Computed values

Within PBEsol, Zr_Sr in SrCa₇ (#225) (1 in 4) is found to have a DOS near EF (about ±0.4 eV) of 1.298 states/eV per atom.